Calculated properties

## adsorbed CCHCH2CC on Ru(0001)
rev-vdW-DF2 results
shortest bond from adsorbate C to surface Ru: 1.95 Å
longest C-C bond length within the adsorbate: 1.53 Å
longest C-H bond length within the adsorbate: 1.11 Å

## cobalt aluminide (space group Pm-3m), free-standing (110) slab, 1.2 nm thick,, 6 atomic layers, with 8.9 F atoms/nm² adsorbed in an ordered layer on the top face
GGA-PBEsol results
density of states at the Fermi level (per atom of the conductor): 0.475 states/(eV atom)

## 0.50 ML O/Mo(110) in the (2×1) phase (3-fold hollow sites), tetrakis(dimethylamido)hafnium adsorbed, 1.12 nm² cell
r2SCAN+rVV10 results
remark: not checked against measurements; the adsorbed molecule has a nearly broken bond
molecular adsorption energy (negative if bound): -3.36 eV

## aqueous-phase [Al(CH3O3S)(H2O)5]2+, octahedral, singlet, ligand bound by 1 sulfuryl O; ligand, in any protonation state: methanesulfonate
B3LYP-D4/C-PCM with no outer waters results
bond length from Al to the ligand's sulfuryl O: 1.858 Å
shortest bond length from Al to water: 1.897 Å
longest bond length from Al to water: 1.924 Å

## hydroxylated monoclinic ZrO2(-111), with 4.5 bridging OH per nm², reaction (O)2Zr(NMe2)2* + H2O → (O)2Zr(NMe2)(OH)* + HNMe2 (co-reactant's ligand exchange; following O-H* + Zr(NMe2)4 → O-Zr(NMe2)3* + HNMe2 and then O-H* + O-Zr(NMe2)3* → (O)2Zr(NMe2)2* + HNMe2; the grafted Zr is bonded to four O of the surface), 1.33 nm² cell
RPBE//r2SCAN+rVV10 results
remark: r2SCAN+rVV10 missed its lab check on barriers; a higher saddle may lie on the way; the saddle covers only a later part of the step
activation barrier (from the start of the path): 0.33 eV
transition-state energy (relative to the separated reactants): -0.54 eV
reverse barrier (from an intermediate): 0.29 eV
overall barrier (largest rise from any state to a later one, desorption included): 0.65 eV

## a-InGaZnO4 model prepared by cooling at 3 K/ps, Zn atom (with a share of the trapped electrons; neighbours O at 1.95, 1.95 and 2.04 Å; nearest metal Zn at 2.51 Å; 1.44 Å from the defect) at an O vacancy (charge 0; the missing O was bonded to 1 In, 1 Ga and 2 Zn; nearest metals Zn at 1.4 Å, Zn at 1.7 Å, In at 2.3 Å, Ga at 2.7 Å and Ga at 3.1 Å)
HSE06 on r2SCAN geometries results
remark: such values missed their lab check; a learned potential made the glass; includes a lasting rearrangement of the glass
quadrupole coupling C_Q of ⁶⁷Zn: 18.7 MHz
field-gradient asymmetry η: 0.61

## hydrogen transfer to the surface (Si3H8* → SiH3SiHSiH3* + H*) on Si-terminated C54-TiSi2(111) with an initial Cl adatom density of 10.3 nm⁻², 1.36 nm² cell
optB88-vdW//rev-vdW-DF2 results
remark: the same calculation in rev-vdW-DF2 missed its lab check on clean surfaces' barriers; the surface itself rearranges; the layer rearranges into a lower form than its reference; an adsorbed state may be short-lived; it may split as it lands; the layer has a lower arrangement that the search missed; counts from the reactant's rearranged layer; the top may be too high, as its layer is in a higher form than the reactant's; may include a further rebuilding of the surface
activation barrier from the adsorbed reactant: 2.09 eV

## a-InGaZnO (In:Ga:Zn = 1:1:2), Zn atom (bonded to 4 O; 3.11 Å from the defect) at interstitial H (charge -1; as a hydroxyl; nearest metals Ga at 2.5 Å, In at 2.7 Å, Ga at 2.8 Å, In at 3.0 Å and Zn at 3.1 Å)
r²SCAN results
remark: such values missed their lab check; a learned potential made the glass; the structure isn't a minimum in HSE06; metals trap two of the electrons, and in HSE06 such forms are almost never as stable as charge +1; includes a lasting rearrangement of the glass
quadrupole coupling C_Q of ⁶⁷Zn: -13.5 MHz
field-gradient asymmetry η: 0.88

## gaseous BCl2(NCO), name: dichloro(isocyanato)borane
binary-encounter-Bethe (BEB) theory on Hartree-Fock orbitals with an ωB97M-V threshold results
remark: not checked against measurements
peak total electron-impact ionization cross section: 11.1 Å²
electron energy at the peak of the ionization cross section: 82 eV

## gas-phase reaction Y(iPr)3 → Y(iPr)2 + iPr
a collision-limit estimate on ωB97M(2)//PBE0-D3(BJ) results
remark: not checked against measurements
log10 of an upper bound on the high-pressure rate constant in s⁻¹ (200 °C): -7.8
log10 of an upper bound on the high-pressure rate constant in s⁻¹ (300 °C): -3.1
log10 of an upper bound on the high-pressure rate constant in s⁻¹ (400 °C): 0.3

## breakup of the free negative ion AlFCl⁻ into AlCl and F⁻ fragments
ωB97M-V//ωB97X-D3(BJ) results
remark: not checked against measurements
dissociation energy at 0 K: 3.38 eV

## adsorbed SiH(CH3)3 on Co(0001)
rev-vdW-DF2 results
remark: this method missed its lab check on binding energies; some starts fell apart, so it may be short-lived
harmonic free energy of adsorption at 10 Pa (200 °C): 0.68 eV
harmonic free energy of adsorption at 10 Pa (300 °C): 0.90 eV
harmonic free energy of adsorption at 10 Pa (400 °C): 1.11 eV